Q: What does r²SCAN give for C15 LaMg₂ (No. 227)?
A: The magnetic moment per atom is 0.0 μB per atom.

Task: estimate the r²SCAN result for TlBi2CuS4 (R3m).
Answer: magnetic moment per atom 0.0 μB per atom

Task: estimate the r2SCAN+rVV10 result for rhombohedral PbBiReO₇ (No. 148).
Answer: magnetic moment per atom 0.0 μB per atom

Task: estimate the r2SCAN+rVV10 result for Ba5Al4Si4H6 (R-3m).
Answer: magnetic moment per atom 0.0 μB per atom